Nb2Fe4Co7 (space group R-3m, #166) by DFT-PBE → calculated density 8.58 g/cm^3, formation energy with respect to competing phases 116 meV atom⁻¹, energy of cohesion 5.31 eV per atom, total density of states (TDOS) at EF 1.40 per eV per atom
Sr2La2NiAlO8 (space group Cmmm) by r²SCAN+U → calculated direct band gap 1.00 eV